compound	space group	case	theory	(001) out-of-plane strain [%]
Mg3BN3	P4/mmm	-1.6% biaxial strain in the (001) plane	DFT-r2SCAN	0.605